First-principles data

compound	space group	case	functional	result
TlInSn2Bi2	Pm	1 + 1 superlattice	DFT-PBEsol	mean In–neighbor distance (12 nearest neighbors) 3.421 Å; mean Tl–neighbor distance (12 nearest neighbors) 3.433 Å
Ti6InSn	P21/m	2 + 2 superlattice	DFT (r2SCAN)	mean In–neighbor distance (12 nearest neighbors) 2.951 Å; mean Sn–neighbor distance (12 nearest neighbors) 2.943 Å